Simulation summary

At the LDA level, hexagonal Au1 C2 Ge1 Mo4 [No. 187] (ε_[112̄0] = -0.8%, uniaxial) shows an average DOS within approximately ±0.2 eV of the Fermi level of 0.567 states/eV per atom.